a hydrogen-like model (on r²SCAN's band mass) run on barium strontium oxide BaSr2O3 [P-3m1], Al_i (remark: a hydrogen-like estimate) finished: defect's donor level, below the conduction-band bottom = 0.01 eV, defect's deepest level, from the nearer band edge = 0.11 eV
r²SCAN+rVV10 run on chalcopyrite magnesium silicon phosphide finished: formation energy = -0.52 eV/atom
r²SCAN run on zirconium rhodium germanide ZrRh3Ge2 [Pmc21] finished: bulk modulus = 183 GPa
r²SCAN run on intermetallic Mg17CdAl11 [Cm] finished: magnetic moment = 0.00 μB/atom
the study of adsorption in HSE06 (starting from r²SCAN+rVV10's structures) run on AlBr4Sb2Te2 [P-1], (101) facet finished: adsorption energy of CO by HSE06 = -0.13 eV
r²SCAN run on lanthanum palladium antimonide La5Pd2Sb [I4/mcm], (001) facet (remark: on the Sb side of (001), S next to La, H to La and Sb) finished: barrier to splitting adsorbed H2S in r2SCAN = 0.07 eV, transition-state energy for splitting H2S in r2SCAN = -0.629 eV
r²SCAN run on Ba2PtCu [P63/mmc], (0001) surface finished: adsorption energy of whole N2 in r2SCAN = -0.30 eV
r²SCAN+rVV10 run on barium indium iodide Ba4InI3 [P2/c], (20-1) facet finished: surface energy = 0.39 J/m2